Simulation summary

otherwise clean Ge(001)-2×1, reaction H* + H* → H2(g) (recombinative desorption) at the two atoms of one dimer (Ge-H and Si-H), 2.56 nm² cell; rev-vdW-DF2//r2SCAN+rVV10 (remark: r2SCAN+rVV10 missed its lab check on barriers; a higher saddle may lie on the way; other bonds change too; the surface rearranged as it relaxed); barrier height 1.76 eV; activation energy of the reverse reaction starting from the adsorbed products 0.63 eV
bare anatase TiO2(101) slab, etch step Br2(g) → Br (on 1 O) + Br (on 1 Ti) (Br2 breaking its Br-Br bond), simulation cell of 1.16 nm²; rev-vdW-DF2//r2SCAN+rVV10 (remark: not checked against measurements; a lower path may exist); activation energy E_a with respect to the adsorbed reactant state 1.11 eV; barrier height relative to the separated reactants 0.66 eV; reverse activation barrier 0.31 eV; overall barrier height (largest energy of any state relative to any preceding state) 1.11 eV